SiO₂ (amorphous, dried, strained and exposed Si, free OH: 1.4/nm²), C atom (bonded to 3 H and C; one of 3 alike) of intact adsorbed (2,4-dimethylpentadienyl)(ethylcyclopentadienyl)ruthenium, adsorbate coverage of 0.69 per nm²
functional: PBEsol ΔSCF on r²SCAN+rVV10 geometries
remark: not checked against measurements; one small patch, and a learned potential made the glass; the surface is metastable, as it has a lower form
core-level C 1s binding-energy shift (relative to C bonded to 3 H and C in gaseous Ru(EtCp)(dmpd), C-C 1.50 Å): 0.98 eV

hydroxylated α-Al2O3(0001), with 15.3 bridging OH per nm², C atom (in a molecule with no bond to the surface; bonded to 3 H and C; one of 12 alike) of intact adsorbed Hf(OtBu)4, coverage 0.73 per nm²
functional: HSE06 ΔSCF on r²SCAN+rVV10 geometries
remark: not checked against measurements
core-level C 1s binding-energy shift (relative to C bonded to 3 H and C in gaseous Hf(OtBu)4): -0.81 eV

(0001) surface of β-Si₃N₄ with 6.0 F/nm² and 6.0 NH/nm², C atom (bonded to 3 H and Al; one of 2 alike) of intact adsorbed AlMe2Cl, adsorbate coverage of 0.67 per nm²
functional: PBEsol ΔSCF on r²SCAN+rVV10 geometries
remark: not checked against measurements
chemical shift of the carbon 1s binding energy relative to carbon bound to 3 H and Al in vapour-phase dimethylaluminium chloride: -1.43 eV

fluorinated monoclinic HfO2(001), with 7.6 bridging F per nm², C atom (bonded to 3 C and Ru; one of 2 alike) of intact adsorbed Ru(EtCp)2, coverage 0.95 per nm²
functional: r²SCAN ΔSCF on r²SCAN+rVV10 geometries
remark: not checked against measurements; one of several forms of this termination; the surface is metastable, as it has a lower form
core-level C 1s binding-energy shift (relative to C bonded to 3 C and Ru in gaseous Ru(EtCp)2): 0.05 eV
initial-state part of the C 1s shift (relative to C bonded to 3 C and Ru in gaseous Ru(EtCp)2): 0.84 eV
final-state (screening) part of the C 1s shift (relative to C bonded to 3 C and Ru in gaseous Ru(EtCp)2): -0.79 eV

SiO2 on the polar faces of 4H-SiC, C atom (bonded to 1 F at 1.42 Å and 3 Si at 1.87 to 1.89 Å; bonded to the added F; 0.9 Å into the 4H-SiC from the interface at the C face (000-1) of 4H-SiC) at a C dangling bond (backed by three Si) with added F (charge 0; 0.2 Å into the 4H-SiC from the interface at the C face (000-1) of 4H-SiC) in a stack
functional: r²SCAN ΔSCF on HSE06 geometries
remark: atoms' shifts narrowly missed their lab check; one small model of the interface
C 1s binding energy shift with respect to the same atom without the defect: 1.93 eV

Si(100)-(2×1), with one NH2 and one H on each dimer, and every NH2 on the same side of the row, C atom (bonded to H, O and 2 C) of intact adsorbed AlMe2(OiPr), coverage 0.85 per nm²
functional: HSE06 ΔSCF on r²SCAN+rVV10 geometries
remark: not checked against measurements
C 1s core-level shift (CLS) referenced to the C atom with H, O and 2 C neighbors in gas-phase Al(CH3)2(OiPr): -1.83 eV